| Crystal | Space group | System | Functional | Remark | Result |
|---|---|---|---|---|---|
| Ca₂Ru₃O₈ | C2/m | (110) facet, O termination above O and Ca | r2SCAN | - | O surface-atom displacement along the outward normal, referenced to the slab center -0.14 angstrom |
| Ca₂VO₄Cl | Pbcm | v_{Cl} defect, in the growth that favours it most | r²SCAN with HSE06 band edges | further charges may be stable | formation energy in the +1 charge state with the Fermi level at the valence band maximum -3.13 eV; formation energy in the 0 charge state with the Fermi level at the valence band maximum 0.32 eV |